Calculated properties

[r2SCAN meta-GGA] Zr2NiAs (P21/m): modulus of rigidity (G) = 82 GPa, E-modulus = 208 GPa
[r2SCAN meta-GGA] RbN2 (Immm), (11-1) surface: surface formation energy = 0.14 J m-2
[r2SCAN meta-GGA] Ni3N (P6322): heat of formation = 0.03 eV atom⁻¹
[GGA-PBEsol] Ba4In6O13 (Iba2, orthorhombic), (010)-oriented surface: surface formation energy = 0.97 J m-2
[Boltzmann equation in PET-MAD, on a structure that the potential relaxed and DFT didn't] beryllium nitride (P63/mmc, hexagonal), temperature: 300: MLIP-BTE ⟨κ_lat⟩ at 300 K = 19.67 W/(m·K), maximum directional lattice thermal conductivity κ_lat at T = 300 K (BTE with MLIP force constants) = 20.46 W/(m·K), min. principal κ_L (300 K, BTE, MLIP) = 19.28 W/(m·K), lattice thermal conductivity anisotropy ratio κ_max/κ_min at 300 K (BTE, machine-learned potential) = 1.06, direction-averaged LTC in the isotopically pure limit at 300 K (MLP-based phonon BTE) = 19.81 W/(m·K), average phonon linewidth as a percentage of frequency at 300 K from a BTE calculation with a machine learning potential (MLP) = 3.20 %
[r2SCAN+rVV10] Cd2OTe (I-42d, tetragonal): cell volume per atom = 23.4 Å3/atom
[r2SCAN meta-GGA] TiNiP (Pnma): bulk modulus B_0 = 205 GPa
[a fit to the RPA's screening (on r2SCAN's bands)] In2TeSe (P-6m2, hexagonal): inverse screening radius = 1.14 Å⁻¹